Computed values

Formula	Symmetry	System	Theory	Remark	Local p-channel spin population (PAW-sphere projection) [electrons]
monoclinic hafnium oxide	-	La incorporated on the Hf sublattice complexed with Zr incorporated on the Hf sublattice, charge +1, spin 1, about C1 symmetry, nucleus: O with 1 O at 2.10 Å and 4 Hf at 2.20 to 2.45 Å, 4.9 Å from the atom with the most spin	hybrid DFT (HSE06)	-	0.381
wurtzite AlN	P63mc	Hf on Al's site next to Ti on Al's site, charge 0, spin 1, about C1 symmetry, nucleus: N with 3 Al at 1.88 to 1.90 Å and 1 Hf at 2.09 Å, 4.8 Å from the atom with the most spin	hybrid DFT (HSE06)	-	0.013
theta-alumina	#12	Mg incorporated on the Al sublattice, charge 0, spin 1/2, on the Al site with 6 O at a mean 1.93 Å, about C1 symmetry, nucleus: O with 3 Al at 1.76 to 1.90 Å, 2.94 Å from the atom with the most spin	hybrid DFT (HSE06)	HSE06, which gave the structure, may spread the hole too far	0.033
monoclinic zirconia	#14	Sc incorporated on the Zr sublattice complexed with Sc incorporated on the Zr sublattice, charge -1, spin 1/2, about C1 symmetry, nucleus: O with 2 Zr at 2.02 to 2.05 Å and 1 Sc at 2.15 Å, 2.76 Å from the atom with the most spin	hybrid DFT (HSE06)	this charge is never the stable one	0.018
α-quartz silica	-	B incorporated on the Si sublattice complexed with a Li interstitial defect, charge -1, spin 1/2, about C1 symmetry, nucleus: O with 2 Si at 1.60 to 1.70 Å, 1.7 Å from the atom with the most spin	hybrid DFT (HSE06)	this charge is never the stable one	0.090